{"formula": "orthorhombic B4 La2 Rh5 (100)", "sg": "No. 69", "case": "slab: large", "xc": "RPBE", "adsorption energy of CO by RPBE [eV]": -1.878}
{"formula": "ScBr", "sg": "R-3m", "case": "(0001) surface", "xc": "RPBE", "adsorption energy of CO by RPBE [eV]": -0.01}
{"formula": "Chevrel-phase Mo3S4 (10-11)", "xc": "RPBE", "adsorption energy of CO by RPBE [eV]": -1.10}
{"formula": "tetragonal ordered PtSe0.25S0.75", "sg": "No. 115", "xc": "RPBE", "remark": "−1.22 eV on another face", "adsorption energy of CO by RPBE [eV]": -1.51}
{"formula": "tetragonal ordered RhIn0.2Ga0.8 (001)", "sg": "No. 123", "xc": "RPBE", "adsorption energy of CO by RPBE [eV]": -0.429}
{"formula": "PtGe2", "sg": "Pnnm", "case": "(101) surface", "xc": "RPBE", "adsorption energy of CO by RPBE [eV]": -0.75, "adsorption energy of COOH by RPBE [eV]": -0.05, "adsorption energy of CO less that of COOH by RPBE [eV]": -0.70}
{"formula": "trirutile V2WO6 (100)", "case": "slab: large", "xc": "RPBE", "adsorption energy of CO by RPBE [eV]": -0.18}
{"formula": "monoclinic Cu5 Sn2 Te7", "sg": "No. 5", "xc": "RPBE", "remark": "relaxed again to a volume 9% larger than its try's", "adsorption energy of CO by RPBE [eV]": -0.54, "adsorption energy of COOH by RPBE [eV]": -0.17, "adsorption energy of CO less that of COOH by RPBE [eV]": -0.38}
{"formula": "orthorhombic Al1 N2 Zr4 (130)", "sg": "No. 63", "xc": "RPBE", "adsorption energy of CO by RPBE [eV]": -2.265}
{"formula": "LaMg4Pd2", "sg": "P42/mnm", "xc": "RPBE", "remark": "−0.79 eV on another face", "adsorption energy of CO by RPBE [eV]": -1.287}
{"formula": "tetragonal Cu1 Hg1 Se2", "sg": "No. 122", "xc": "RPBE", "remark": "−0.37 eV and −0.29 eV on other faces", "adsorption energy of CO by RPBE [eV]": -0.54}
{"formula": "MoPt2Si3", "sg": "Pmc21", "case": "(010) surface, slab: large", "xc": "RPBE", "adsorption energy of CO by RPBE [eV]": -0.985}